With LDA, we obtain for Ag2HgPbS2Te2 (Fmm2) a heat of formation of -0.1 eV/atom.

Calculations on ordered Cs0.5Rb0.5HI2 (I422) with r2SCAN+D4 yield a heat of formation of -1.1 eV/atom.

Calculations on o-HfO2 (Pca21) ([010] axis strained uniaxially by -1%) with HLE16 yield a computed smallest valence-to-conduction band gap at the same k-point of 4.588 eV. Experimentally, unstrained HfO2 (phase not stated) has a smallest direct gap of 5.9 eV.

With HSE06, we obtain for Ba6SrCa2Zn3 (Cmm2) a V/N of 46 Å^3/atom.

Calculations on Zr4RuRh (P4/mmm) with revTPSS yield a V/N of 19 Å^3/atom.

Calculations on CaRhP (P-6m2) with WC yield a computed electronic band gap of 0.0 eV.

With PET-OMat-S (machine-learned potential), we obtain for NbAu2Zn3 (P4/mmm) a VRH shear modulus G of 37.69 GPa, an isotropic Young's modulus in the Voigt–Reuss–Hill (VRH) scheme of 102.5 GPa, an elastic tensor component C11 of 171.8 GPa, an elastic tensor component C12 of 92.05 GPa, an elastic tensor component C13 of 108.4 GPa and an elastic tensor component C33 of 137.2 GPa.

Calculations on LaAuSn (P63mc) (biaxially strained by -2% in the (0001) plane) with PBEsol yield a computed electronic band gap of 0.0 eV.

With PET-OMat-S (machine-learned potential), we obtain for MgAg2SiSe4 (I-4) a minimum optical phonon frequency ω_min at the Γ point (imaginary modes negative) of 29.01 cm-1, a direction-averaged lattice contribution to the thermal conductivity at 300 K of 0.570 W/m-K, a phonon thermal conductivity κ_ph in the plane normal to c at 300 K of 0.574 W/m-K, a lattice thermal conductivity in the c direction at 300 K of 0.562 W/m-K and a lattice thermal conductivity (κ_xx + κ_yy + κ_zz)/3 at 300 K with one isotope per element of 0.578 W/m-K.

With PBEsol, we obtain for Ti3Ni3InGa2 (Amm2) a polycrystalline longitudinal sound velocity of 5.684 km s⁻¹, a S-wave velocity of the polycrystalline material of 2.990 km s⁻¹ and a θ_D^el of 411.6 K.

Calculations on CuTe2 (Pnnm) with WC yield a DOS near E_F (about ±0.2 eV) of 0.558 states/eV per atom.

With r2SCAN+rVV10, we obtain for TiSn2Se6 (C2/m) (biaxially strained by -2% in the (001) plane) a V/N of 25 Å^3/atom.

With BEEF-vdW, we obtain for Ba3OS2 (P-3m1) a V/N of 29 Å^3/atom.

With SCAN, we obtain for MgAgAl4 (C2/m) a DOS near E_F (about ±0.2 eV) of 0.356 states/eV per atom.

Calculations on Pd3TeSe5 (R3) with PBEsol (remark: without LO-TO splitting) yield a top zone-centre optical mode of 217 cm-1.

With r2SCAN, we obtain for Nb2WAu2 (I4/mmm) an e-ph resistivity at 300 K (I ∥ ab) of 41.92 uOhm cm, a phonon-induced electrical resistivity in the c direction at 300 K of 29.62 uOhm cm, an electron-phonon interaction constant lambda of 0.401 and an electronic MFP λ_e (T = 300 K) of 5.518 nm.

Calculations on AlNbO4 (Cmmm) with PBEsol yield a reciprocal of the direction-averaged inverse hole effective mass of 1.651 m_e, a VRH shear modulus G of 118.7 GPa, an isotropic Young's modulus in the Voigt–Reuss–Hill (VRH) scheme of 301.9 GPa, a relative energy vs. the I-4m2 polymorph of -16.29 meV per atom and a ν (Hill average) of 0.272.

Calculations on Zr3Te (P4/mmm) with MS0 (remark: doubtful) yield a mean Fermi velocity ⟨v_F⟩ of 3.094 10⁵ m/s.

With PBEsol, we obtain for Al3GaP2As2 (Pmm2) (remark: without LO-TO splitting) a top zone-centre optical mode of 436 cm-1.

Calculations on Ti3C2 (R-3m) with PBEsol yield a V/N of 12 Å^3/atom.

With PBEsol, we obtain for Ir2Ga3 (P-3m1) a minimum optical phonon frequency ω_min at the Γ point (imaginary modes negative) of 109.6 cm-1.

With GAM, we obtain for Pb2AlTaO6 (Fm-3m) (P = 6 GPa) (remark: without LO-TO splitting) a top zone-centre optical mode of 803 cm-1.

Calculations on LaScO3 (P21/m) with MS1 (remark: doubtful: it includes the strain energy of another functional's geometry) yield a heat of formation of -3.6 eV/atom.

Calculations on Na3InI2Cl4 (P-1) with PET-OMAD-S+D3(BJ) (machine-learned potential) yield a minimum optical phonon frequency ω_min at the Γ point (imaginary modes negative) of 39.99 cm-1.